r²SCAN gives the Va_C⁰ defect (site 2 of 4) in Zr₃Ta₄C₇ (zirconium tantalum carbide) (space group P1̄, #2) (42-atom cell) a density of states within about 0.4 eV of the Fermi level of 0.236 states/eV per atom. SG4 predicts that the Va_Ti⁰ defect in Zr₃TiO (zirconium titanium oxide) (space group Pm3̄m, #221) (35-atom cell) has a density of states within about 0.4 eV of the Fermi level of 0.961 states/eV per atom. MACE-MPA-0 (machine-learned potential) predicts that ZrScCo₄Al₂ intermetallic (space group P4/mmm, #123) has a shear modulus (Hill average) of 65.52 GPa, a Young's modulus (Hill average) of 172.1 GPa, a highest zone-centre vibration of the computed cell of 307.0 cm⁻¹, an energy of mixing from ZrCo2Al and ScCo2Al in the Pm-3m structure of 9.370 meV/atom, a Poisson's ratio (Hill average) of 0.313 and a longitudinal speed of sound in a polycrystal of 6.109 km/s. HSE predicts that the Cu_Ag defect (next to 9 Ag and 5 Sc) in Sc₂Ag₃ intermetallic (space group I4/mmm, #139) (1 in 15) has a density of states within about 0.4 eV of the Fermi level of 0.477 states/eV per atom. r²SCAN gives As substituting for Se (site 1 of 2) in Cd4SSe3 (space group Pmn21) (1 in 12) a substitution energy of 2.39 eV. vdW-DF-C09 predicts that a (100)-oriented surface of KMnTe₂ (potassium manganese telluride) (space group I4̄m2, #119) (6.4 Å film) has a magnetic moment of 0.98 μB per atom. GGA-PBEsol predicts that V₂Ti₂O₇ (vanadium titanium oxide) (space group P1̄, #2) has a lowest optical phonon at the zone centre (negative if imaginary) of 76.28 cm⁻¹. GGA-PBEsol gives Y₂RuF₂ (yttrium ruthenium fluoride) (space group I4/mmm, #139) a density of states within about 0.2 eV of the Fermi level of 0.218 states/eV per atom. HSE predicts that the Au_Mn defect in Heusler Co₂MnSi (space group Fm3̄m, #225) (1 in 8) has a density of states within about 0.4 eV of the Fermi level of 0.208 states/eV per atom, a net spin moment of the cell of 40 μB and a largest spin moment on one atom of 3.544 μB. WC predicts that the Bi_Te defect in cubic tin telluride (1 in 16) (remark: doubtful: it includes the strain energy of another functional's geometry) has a substitution energy of 0.90 eV. HSE gives ScAuGa intermetallic (space group P31m, #157) a density of states within about 0.4 eV of the Fermi level of 0.224 states/eV per atom. r2SCAN+D3(BJ)-ATM gives the Ga_Zn defect (site 3 of 3) in Sr₅Zn₆ intermetallic (space group C2/m, #12) (1 in 18) a substitution energy of -0.50 eV.